Simulation summary

## monoclinic NbAlO4
r2SCANh results
V/N: 11.7 Å³ per atom

## Bi3YbCaLi5 (#107)
r2SCAN results
mean sound velocity (Debye average): 2.21 km s⁻¹
max. P-wave velocity V_P over all directions: 3.60 km s⁻¹
minimum sound velocity over all directions: 1.54 km s⁻¹
characteristic acoustic impedance of the polycrystalline material: 20.6 MRayl
amorphous limit of the lattice thermal conductivity at room temperature from the Cahill model: 0.49 W/(m K)

## CoLaBaO4 (#129)
r2SCAN results
density: 6.95 g/cc
cohesion energy: 5.80 eV/atom

## stannite-type GaZn2CuSe4
r2SCAN+rVV10 results
formation energy from the elements: -0.69 eV/atom

## MoBaRa2O6 (#87)
HSE06 results
computed smallest direct band-gap energy E_g,dir: 3.53 eV

## RbSb2O5F (I41md)
an optimally tuned hybrid with spin-orbit coupling results
computed band gap: 4.51 eV

## changchengite (IrBiS)
r2SCAN+rVV10 results
magnetic moment per atom: 0.00 μB/atom

## Ga2SrN2 (#194)
r2SCAN results
density: 5.91 g/cc
energy above the lowest-energy combination of other phases: 127 meV per atom
cohesion energy: 3.99 eV/atom

## NiICl (#87)
r2SCAN+rVV10 results
maximum local magnetic moment: 1.47 Bohr magnetons
saturation magnetic polarisation J_s: 0.00 T
energetic preference for ferromagnetism over the lowest-lying alternative ordering: -37 meV per magnetic atom

## Li2ZnGeS4 (I-4)
HSE06 results
formation energy from the elements: -1.01 eV/atom

## HfNiN2 (#141)
r2SCAN results
V/N: 10.6 Å³ per atom

## TaNS (#156)
r2SCAN+rVV10 results
magnetic moment per atom: 0.00 μB/atom